Simulation summary

r2SCAN+rVV10 predicts that Cl2Mg in Pa-3 has a density of 2.63 g/cm^3 and a cohesive energy (E_coh) of 3.61 eV per atom. Experiment gives Cl2Mg (R-3m) a cohesive energy of 246.88 kcal/mol (single crystal, atomization enthalpy at 298.15 K). Experiment gives Cl2Mg (rhombohedral, R-3m) a density of 2.32 g/cm³.

DFT-HSE06 predicts that cubic spinel CoFe2O4 has an atomic volume of 10.7 A^3/atom.

DFT-r2SCAN gives YCoB2 in Pnma (no spin) an atomic volume of 11.4 A^3/atom.

DFT-PBE predicts that La2MgTm in Fm-3m has an atomic volume of 32.3 A^3/atom.

DFT-r2SCAN predicts that BaKO6WY in F-43m has an atomic volume of 14.5 A^3/atom.

DFT-r2SCAN gives As3Rh3Ti2V in I-4m2 a density of 7.57 g/cm^3, a cohesive energy (E_coh) of 5.17 eV per atom and a density of states at the Fermi level of 0.208 per eV per atom.

DFT-r2SCAN predicts that Ge2Lu6Mn in P-62m has a formation energy per atom of -0.50 eV per atom.

DFT-r2SCAN gives Co2FeNi in Fm-3m an atomic volume of 11.1 A^3/atom.

DFT-r2SCAN predicts that Ge2Pt2U in P4/nmm has a density of 13.67 g/cm^3, an energy relative to the most stable decomposition products of -46 meV per atom, a cohesive energy (E_coh) of 5.67 eV per atom and a density of states at the Fermi level of 0.46 per eV per atom.

r2SCAN+rVV10 predicts that ordered PtSn0.5Ge0.5Te in P-1 has an atomic volume of 22.7 A^3/atom.

DFT-r2SCAN predicts that MnO3Rb3 in C2/m has a net magnetization of 0.00 μ_B/atom.

DFT-r2SCAN gives CrCuO5P in C2/c a density of 4.48 g/cm^3 and a cohesive energy (E_coh) of 5.14 eV per atom.